Simulation summary

GGA-PBEsol predicts that PdPtIn2 (space group Fm-3m) (compare: mixture) has a PBEsol equilibrium volume of 17.26 Å³/atom and a formation energy calculated with the PBEsol functional of -0.481 eV per atom.
GGA-PBEsol gives LuFe2SiC (space group Cmcm, No. 63) (compare: elements) a PBEsol equilibrium volume of 12.29 Å³/atom, a formation energy calculated with the PBEsol functional of -0.607 eV per atom and a maximum local magnetic moment (PBEsol) of 0.00 μB.
GGA-PBEsol predicts that V4C3S2 (space group P-3m1, No. 164) (compare: mixture) has a PBEsol equilibrium volume of 11.45 Å³/atom and a formation energy calculated with the PBEsol functional of -0.689 eV per atom.
GGA-PBEsol gives Y5Ni10Al2 (space group Imm2, No. 44) (compare: mixture) a PBEsol equilibrium volume of 15.82 Å³/atom and a formation energy calculated with the PBEsol functional of -0.454 eV per atom.